Simulation summary

When CsPd4P3 (P4/mmm) is calculated with DFT-PBEsol, the resistivity ρ at 300 K is 45.4 μΩ·cm.